Simulation summary

Task: estimate the harmonic transition-state theory on RPBE//rev-vdW-DF2 result for the reaction Rh(Cp)* + H* → Rh* + CpH* on Rh(211) (remark: an adsorbate's ring lies on the surface, and has nearly left its metal; only an estimate, as no saddle converged).
Answer: log10 of the forward reaction rate per site in s⁻¹ at unit coverages and 200 °C 3.9, log10 of the forward reaction rate per site in s⁻¹ at unit coverages and 300 °C 5.4 and log10 of the forward reaction rate per site in s⁻¹ at unit coverages and 400 °C 6.5

Q: What does harmonic transition-state theory on rev-vdW-DF2 give for the reaction Ru(PhEt)(chd)* → Ru(cyclo[CH2CHCHCHCHCH])(PhEt)* + H* on Ru(10-15) precovered with 5.9 CO per nm² (1.69 nm² cell, PhEt: ethylbenzene, chd: 1,3-cyclohexadiene) (remark: this method missed its lab check on clean surfaces' barriers; a bond is so stretched that an adsorbate may be little more than its pieces; an adsorbate's ring lies on the surface, and has nearly left its metal; may be too fast, as any rise to the separated fragments isn't counted)?
A: The log₁₀ of the forward rate constant k_f (s⁻¹) at 200 °C is 9.0, the log₁₀ of the forward rate constant k_f (s⁻¹) at 300 °C is 9.6 and the log₁₀ of the forward rate constant k_f (s⁻¹) at 400 °C is 10.0.

Task: estimate the harmonic transition-state theory on rev-vdW-DF2 result for the dissociation of adsorbed Ir(CH₂CHCH₂)(CO)₃ into adsorbed Ir(CH₂CHCH)(CO)₃ and H on O-precovered Ir(211) (7.7 O atoms per nm²) (slab cell with a surface area of 1.82 nm²) (remark: this method missed its lab check on clean surfaces' barriers; an adsorbed state may be short-lived; it may split as it lands; a lower path, on which other bonds change too, may exist; the path may rise further; only an estimate, as no saddle converged; may be too fast, as any rise to the separated fragments isn't counted).
Answer: log₁₀ of the forward rate constant k_f (s⁻¹) at 200 °C 4.1, log₁₀ of the forward rate constant k_f (s⁻¹) at 300 °C 5.5 and log₁₀ of the forward rate constant k_f (s⁻¹) at 400 °C 6.6